Simulation summary

Q: What does PET-MAD-S 1.6+D3(BJ) (machine-learned potential) give for a 2D slab of monoclinic ordered BiSbSe₁.₅Te₁.₅ (space group Pm, #6) (1-layer)?
A: The enthalpy of formation is -0.2 eV/atom.